Computed values

compound; symmetry; functional; result
ordered ZrPtSn0.5Ge0.5; Pm; r2SCAN; "⟨q_Bader⟩(Zr) 1.78 e; ⟨q_Bader⟩(Pt) -1.78 e; ⟨q_Bader⟩(Sn) 0.14 e; ⟨q_Bader⟩(Ge) -0.14 e"
intermetallic Sc5Mg2Cu2Ag; P4/mbm; r2SCAN; "⟨q_Bader⟩(Sc) 1.33 e; ⟨q_Bader⟩(Mg) 0.59 e; ⟨q_Bader⟩(Cu) -2.73 e; ⟨q_Bader⟩(Ag) -2.36 e"
intermetallic VRh5Ga4; Cmmm; r2SCAN; "⟨q_Bader⟩(V) 1.16 e; ⟨q_Bader⟩(Rh) -0.76 e; ⟨q_Bader⟩(Ga) 0.66 e"
intermetallic Hf2CuGa; Amm2; r2SCAN; "⟨q_Bader⟩(Hf) 1.26 e; ⟨q_Bader⟩(Cu) -1.25 e; ⟨q_Bader⟩(Ga) -1.27 e"
intermetallic SrIrIn2Ga2; Pmma; r2SCAN; "⟨q_Bader⟩(Sr) 1.33 e; ⟨q_Bader⟩(Ir) -1.48 e; ⟨q_Bader⟩(In) -0.06 e; ⟨q_Bader⟩(Ga) 0.14 e"
ordered CaPt3As0.5P0.5; Pmmn; r2SCAN; "⟨q_Bader⟩(Ca) 1.49 e; ⟨q_Bader⟩(Pt) -0.55 e; ⟨q_Bader⟩(As) 0.11 e; ⟨q_Bader⟩(P) 0.19 e"
Fr2HF; I41/amd; r²SCAN+rVV10; "⟨q_Bader⟩(Fr) 0.83 e; ⟨q_Bader⟩(H) -0.75 e; ⟨q_Bader⟩(F) -0.90 e"
Cu(O2)F3; P2/m; r²SCAN+rVV10; "⟨q_Bader⟩(Cu) 1.72 e; ⟨q_Bader⟩(O) 0.06 e; ⟨q_Bader⟩(F) -0.61 e"
yttrium silver telluride YAgTe2; Amm2; r²SCAN+rVV10; "⟨q_Bader⟩(Ag) 0.06 e; ⟨q_Bader⟩(Y) 1.80 e; ⟨q_Bader⟩(Te) -0.93 e"
CsRbSnSe3; C2/m; r²SCAN+rVV10; "⟨q_Bader⟩(Cs) 0.81 e; ⟨q_Bader⟩(Rb) 0.82 e; ⟨q_Bader⟩(Sn) 1.26 e; ⟨q_Bader⟩(Se) -0.96 e"
NbRhAl; P63/mmc; r2SCAN; "⟨q_Bader⟩(Nb) 0.76 e; ⟨q_Bader⟩(Rh) -2.18 e; ⟨q_Bader⟩(Al) 1.41 e"
ScRh2In; P4/mmm; r2SCAN; "⟨q_Bader⟩(Sc) 1.60 e; ⟨q_Bader⟩(Rh) -1.01 e; ⟨q_Bader⟩(In) 0.42 e"